Calculated properties

Crystal	Space group	Functional	Modulus of rigidity [GPa]	Tensile modulus [GPa]
Ca2ZrO4	Pbam	r²SCAN+rVV10	75	191